Simulation summary

defect complex of an oxygen vacancy and an added hydrogen atom near the a-HfO2/a-Al2O3 heterointerface, 0.1 Å deep in a-Al2O3, measured from interface 1 by HISS (remark: one site in one model; a metastable level in HSE06; the same calculation in HSE06 missed its lab check) -> transition level above valence band of amorphous HfO2 (0/-1) 5.21 eV
Mg-on-Hf substitutional defect near the amorphous HfO2/amorphous SiO2 heterointerface, 7-coordinated site (all O) in amorphous SiO2, 0.2 Å away from interface 2 by DFT-r2SCAN (remark: one site in one model; a metastable level in HSE06; includes a wider rearrangement of the stack; involves a charge at which the stack's own anions bond to each other; not converged with the cell's size; the same calculation in HSE06 missed its lab check) -> transition level above valence band of amorphous HfO2 (0/-1) 0.86 eV
Mg-on-Hf substitutional defect near the amorphous HfO2/amorphous InGaZn4O7 heterointerface, 5-coordinated site (all O) in amorphous HfO2, 0.7 Å away from interface 1 by DFT-HSE06 (remark: one site in one model; involves a charge at which the stack's own anions bond to each other; not converged with the cell's size; this method missed its lab check) -> transition level above valence band of amorphous HfO2 (0/-2) 1.42 eV, transition level below conduction band of amorphous HfO2 (0/-2) 4.13 eV